tetragonal In<sub>2</sub>BaSe<sub>4</sub> (space group I422, no. 97) was studied in r²SCAN+SOC, where its hole mass (harmonic mean over directions) equals 0.700 m_e.